DFT results

| Crystal | System | Method | Zero-point energy [eV] |
|---|---|---|---|
| gaseous OPh | name: phenoxyl radical | ωB97X-D3(BJ) | 2.508 |